Crystal	Symmetry	Theory	net magnetization [μB per atom]
CaNi4Zn9	I4/mcm	r2SCAN meta-GGA	0.00